DFT results

Crystal  Case  Functional  Remark  Result
free-standing ZrO2 slab (parent phase: tetragonal P42/nmc, orientation: (101), cation layers: 4)  indices based on a 3.6 × 3.6 × 5.2 Å unit cell, bare surfaces  one-shot HSE06 on r2SCAN+rVV10 orbitals and geometries  not checked against measurements; the k-mesh can miss a band edge  E_vac − E_VBM averaged over both surfaces 7.89 eV; average electron affinity (EA) of the top and bottom surfaces 2.43 eV; theoretical electronic band gap (counting any surface states) 5.5 eV
gas-phase reaction SiHMe(OEt)2 + H2O → SiHMe(OH)(OEt) + EtOH  -  ωB97M(2)//PBE0-D3(BJ)  not checked against measurements  ΔH_rxn at 298 K 4.9 kJ mol⁻¹